PBE run on CoMgO2 (space group #31) (remark: not the ground state) finished: average volume per atom = 12.1 Å3/atom
PBE run on rock-salt TiN (space group Fm-3m), (001) surface, 14.7 Å film finished: average DOS within approximately ±0.2 eV of the Fermi level = 0.443 states/eV per atom